Computed values

LDA gives MoTa5 (No. 123) a formation energy per atom of -0.07 eV/atom.

optB86b-vdW predicts that ordered SnTe0.25S0.75 (No. 6) has a volume per atom of 26.7 Å³ per atom.

r²SCAN gives a (100)-oriented surface of Si2Ta3Ti (No. 42) a surface formation energy of 2.72 J/m².

r2SCAN+rVV10 predicts that a (010)-oriented surface of AgInTe3Zn (No. 8) has a semi-local DFT electron affinity (EA) of 4.21 eV and an E_vac − E_VBM (semilocal DFT) of 4.89 eV.

r²SCAN predicts that Ra3Y(BO3)3 (R-3) has a formation energy per atom of -3.09 eV/atom.

r2SCAN, against HSE06's band edges gives interstitial Li in Mg2GeO4 (Fd-3m) a defect donor level below the conduction band edge of 0.72 eV and a deepest defect level measured from the nearest band edge of 0.72 eV.

r2SCAN0 gives F48Pd8Pt7Ti (No. 148) a volume per atom of 13.1 Å³ per atom.

r2SCAN+rVV10 predicts that a (001)-oriented surface of Ir2O12Y5 (No. 12) has a surface formation energy of 1.30 J/m².

HSE06 gives GePtTe (No. 198) a calculated energy gap of 0.52 eV.

r²SCAN gives Cl at infinite dilution in Hf3N4Sc (No. 221) an enthalpy of solution of Cl substituting for N of 1.36 eV, an enthalpy of solution of Cl substituting for N at the solubility limit of 4.24 eV and a volume change per Cl atom substituting for N of 10.9 Å^3.

r²SCAN gives BaCdSn3 (No. 107) a net magnetic moment μ of 0.00 Bohr magnetons per atom.

r²SCAN predicts that a (321)-oriented surface of Ca4Hg3Sb (No. 229) has a surface formation energy of 0.68 J/m².

r2SCAN+rVV10 predicts that S5Sc6 (No. 12) has a formation energy per atom of -1.96 eV/atom.

rev-vdW-DF2 predicts that Br32Ga8Ge3Pd (No. 12) has a net magnetic moment μ of 0.05 Bohr magnetons per atom.

band alignment (HSE06, as a correction to r2SCAN) predicts that a (010)-oriented surface of pucherite (bismuth orthovanadate) (against: water) has a HER driving force of conduction-band electrons at pH 7 from HSE06 of -0.42 eV, an E(O₂/H₂O) − E_V (HSE06, pH 7) of 2.93 eV and a limiting driving force for water splitting at pH 7 (HSE06) of -0.42 eV.

r²SCAN predicts that CuSc (No. 62) has a net magnetic moment μ of 0.00 Bohr magnetons per atom.

DD-RSH-CAM with spin-orbit coupling gives Ag4Hg3Se9Sn2 (No. 1) a calculated energy gap of 1.16 eV.

r²SCAN predicts that the neutral strontium vacancy in ordered Sr0.5Ca0.5O2 (No. 12) (Sr-rich growth conditions) has a ΔE_f of 7.30 eV.

r2SCAN, against HSE06's band edges gives interstitial Cu in In2SnO5 (Pnma) a deepest defect level measured from the nearest band edge of 0.89 eV.

r²SCAN gives a (101)-oriented surface of O5Sc4 (No. 87) a surface formation energy of 1.50 J/m².

r²SCAN predicts that C2Sc2Ta (No. 15) has a volume per atom of 14.6 Å³ per atom.

r²SCAN predicts that a (211)-oriented surface of GaPt (No. 123) (remark: perhaps lowered by a distortion) has a surface formation energy of 0.53 J/m².

r2SCAN+rVV10 gives the neutral magnesium vacancy in Ba2Li6Mg (No. 12) (Mg-rich growth conditions) a ΔE_f of 0.34 eV.

r²SCAN predicts that Ba6Pt (No. 62) has a formation energy per atom of -0.34 eV/atom.

r²SCAN predicts that Ca2Ga2O5 (No. 46) has a formation energy per atom of -2.63 eV/atom.

r2SCANh predicts that chalcopyrite TlCuS2 (I-42d) has a D_calc of 6.24 g/cm^3 and an energy above the convex hull of competing phases of -21 meV atom⁻¹. Experimentally, it has a density of 6.32 g/cm³ (chalcopyrite).

r²SCAN predicts that the (100) surface of Mn5Fe2 (C2/c) has a surface formation energy of 1.92 J/m².

r2SCAN+rVV10 predicts that Al3CuP2Se2 (No. 115) has a formation energy per atom of -0.73 eV/atom.

r²SCAN gives a (02-21)-oriented surface of NiSb2Zn (No. 164) (non-spin-polarized) a WF of 4.49 eV.

HSE06 gives ordered BaZr0.75Ti0.25O3 (No. 229) a calculated energy gap of 4.17 eV.

r2SCAN+U predicts that In7O28SbV8 (No. 5) has a D_calc of 4.95 g/cm^3 and an energy above the convex hull of competing phases of 44 meV atom⁻¹.

LDA against the same mixture relaxed again predicts that BaP4Pd2 (No. 139) (compare: mixture) has a formation energy with respect to competing phases (LDA) of -4 meV atom⁻¹.